DFT results

compound  system  functional  remark  result
β-Si3N4(0001) slab terminated by 6.0 NH2 and 6.0 NH per square nanometer of surface  B atom (in BCl2; bonded to 2 Cl, and to N of the surface) of the adsorbed product of the step N-H* + BCl3 → N-BCl2* + HCl, adsorbed at an areal density of 0.67/nm²  r2SCAN+rVV10  the product may have lower forms  bond length B-Cl 1.78 Å; bond length B-N (to the surface) 1.38 Å; height above the adsorbate-free surface's top heavy atom 1.3 Å
gaseous boron trichloride (BCl3)  B atom (bonded to 3 Cl), single molecule in vacuum  r2SCAN+rVV10  -  bond length B-Cl 1.74 Å